Simulation summary

- InP(110) covered by ZnGeAs2(101): r2SCAN+rVV10 with HSE06 band edges band offset VBM(ZnGeAs2) − VBM(InP) 0.50 eV, band offset CBM(ZnGeAs2) − CBM(InP) 0.14 eV
- 4H-SiC/Y0.6Er0.4O1.5 interface: dielectric-dependent PBE0 (remark: a learned potential made the glass; 4f levels left out) calculated gate dielectric bandgap 5.606 eV